Task: estimate the r2SCAN meta-GGA result for Sc6AgTe2 (No. 62).
Answer: net magnetic moment 0.09 μB per atom

Q: What does r2SCAN+rVV10 give for Ca3Zn2Sb4 (No. 12)?
A: The interband ε2 (3 eV) is 16 and the interband ε2 (5 eV) is 8.0.

Q: What does r2SCAN+rVV10 give for Rb2Cu2HgCl6 (C2/m)?
A: The energy above hull is 43 meV/atom, the cohesive energy is 2.98 eV/atom, the density is 4.05 g/cm³ and the formation energy with spin-orbit coupling is -1.286 eV/atom.

Task: estimate the HSE06 hybrid DFT result for SrS2O6 (R3).
Answer: computed least direct gap 7.24 eV and computed band gap with spin-orbit coupling 6.93 eV

Q: What does r2SCAN meta-GGA give for Zr2VMo3 (R-3m)?
A: The nearest neighbours (Mo–Mo) is 2.66 Å, the nearest neighbours (V–Mo) is 2.67 Å and the nearest neighbours (Zr–V) is 3.12 Å.

Q: What does r2SCAN meta-GGA give for La3Rh4Si4 (No. 71)?
A: The nearest neighbours (Si–Si) is 2.40 Å, the nearest neighbours (Rh–Si) is 2.42 Å, the nearest neighbours (La–Rh) is 3.14 Å and the nearest neighbours (La–Si) is 3.16 Å.

Q: What does r2SCAN meta-GGA give for Ba2Ta5O9 (P4/mmm)?
A: The elastic constant (C11) is 451 GPa, the elastic constant (C12) is 101 GPa, the elastic constant (C13) is 109 GPa, the elastic constant (C33) is 340 GPa, the elastic constant (C44) is 107 GPa and the elastic constant (C66) is 121 GPa.

Task: estimate the r2SCAN shifted to the HSE06 gap+SOC result for Ra2HgO2I2 (No. 12).
Answer: onset of direct absorption at 1 per μm 4.10 eV, computed onset above band gap 0.18 eV, onset of direct absorption at 10 per μm 4.80 eV, direct absorption at 589 nm 0.00 per μm and efficiency of an ideal solar cell 0.5 μm thick by direct absorption 0.0 %

Task: estimate the r2SCAN meta-GGA result for PdAu6Sn (P-6m2).
Answer: reflectance (450 nm) 57 %, reflectance (550 nm) 68 %, reflectance (633 nm) 70 % and reflectance (650 nm) 70 %

Q: What does r2SCAN+U give for CrWO4 (No. 14)?
A: The energy above hull is 34 meV/atom and the density is 7.74 g/cm³.

Task: estimate the r2SCAN meta-GGA result for Cs2LiNp3O12 (No. 166).
Answer: hole mass (in the ab plane) 4.1 m_e and hole mass (along c) 3.3 m_e

Q: What does r2SCAN meta-GGA give for KSn2 (No. 194)?
A: The resistivity times mean free path along worst axis is 19.0 ×10⁻¹⁶ Ω m².